HSE06 predicts that the (11-20) surface of ScIn2N3 [P3m1] (5.2 Å film) has a theoretical minimum direct band gap of 1.627 eV.
r2SCAN+D3(BJ) gives a 2D sheet of boron monoselenide [R-3m] (1 ML) a theoretical minimum direct band gap of 3.674 eV.